{"compound": "gas-phase reaction AlCl2(NC4H8) → AlCl2 + NC4H8", "system": "NC4H8: pyrrolidino", "method": "a collision-limit estimate on CCSD(T)//PBE0-D3(BJ)", "remark": "not checked against measurements", "upper-bound log10 k(p→∞) at 200 °C, with k in s⁻¹": -23.5, "upper-bound log10 k(p→∞) at 300 °C, with k in s⁻¹": -15.9, "upper-bound log10 k(p→∞) at 400 °C, with k in s⁻¹": -10.6}